DFT results

Q: What does DFT (r2SCAN) give for a (0001)-oriented slab of Co1 Ru4 (about 11 Å thick ({111} on the underlying cubic axes), with Ir for the outermost Ru) (remark: doubtful)?
A: The work function is 5.36 eV.

Task: estimate the hybrid DFT (HSE06) result for a neutral O vacancy defect (site 1 of 4) in monazite-type anhydrous calcium sulfate (24-atom cell).
Answer: calculated widest gap in the density of states around E$_{F}$ 6.693 eV and calculated ε(lowest unoccupied) − ε(highest occupied) 6.693 eV

Task: estimate the DFT (PBEsol) result for Cd replacing Nb (8-fold site) in gamma-pentaniobium trisilicide (1 in 20).
Answer: DOS near E$_{F}$ (about ±0.4 eV) 0.681 states/eV per atom

Q: What does DFT (PBEsol) give for a (001) film of LaAuIn (about 12 Å thick (on the ordered crystal's own axes))?
A: The DOS near E$_{F}$ (about ±0.2 eV) is 0.754 states/eV per atom.

Q: What does r2SCAN+SOC give for Ag3 Cu1 (P4/nmm, tetragonal)?
A: The DOS near E$_{F}$ (about ±0.2 eV) is 0.277 states/eV per atom.

Task: estimate the DFT (r2SCAN) result for a two-dimensional crystal of In1 Nb1 O3 (R-3, rhombohedral) (1 layer).
Answer: calculated energy band gap 2.63 eV

Task: estimate the HSE12 result for Sr2ZnGa2 (C2/m).
Answer: calculated energy band gap 0.00 eV

Q: What does r2SCAN+SOC give for MgTi2Sn (P4/mmm)?
A: The ΔH$_{f}$ is -0.20 eV atom⁻¹.

Task: estimate the DFT (LDA) result for S replacing O (2-fold site) in Al5 N3 O3 (Pmm2, orthorhombic) (1 in 12) (remark: doubtful: it includes the strain energy of another functional's geometry).
Answer: ΔE$_{sub}$ 3.37 eV

Q: What does vdW-DF2 give for a neutral Te-on-Se antisite in Cd4 Mn1 Se4 Te1 (I-4, tetragonal) (30-atom cell)?
A: The total spin magnetic moment of the cell is 15 μ_B and the maximum spin magnetic moment on a single atom is 4.205 μ_B.

Task: estimate the hybrid DFT (HSE06) result for Ac1 O1 P1 Zn1 (P4/nmm, tetragonal).
Answer: calculated energy band gap 1.29 eV

Q: What does DFT (PBEsol) give for Cu2 V1(10-10) surface (P6/mmm, hexagonal) (10.7 Å film)?
A: The work function is 5.18 eV.

Task: estimate the DFT (r2SCAN) result for Cu1 Rh3 (I4/mmm, tetragonal).
Answer: a 3.745 angstrom and lattice parameter c 7.551 angstrom

Q: What does DFT (PBEsol) give for Ge3 U1(111) surface (Pm-3m, cubic) (4.8 Å film)?
A: The work function is 4.05 eV.

Task: estimate the hybrid DFT (HSE06) result for Pb substituting for Ba (12-fold site) in BaHf2O5 (C2/m) (1 in 6).
Answer: a 18.37 angstrom, cell length b 4.091 angstrom, lattice parameter c 9.805 angstrom and change in cell volume per atom 0.037 %

Q: What does hybrid DFT (HSE06) give for the (100) surface of ZrTi2In5 (I4/mmm) (6.4 Å film)?
A: The calculated energy band gap is 0.00 eV.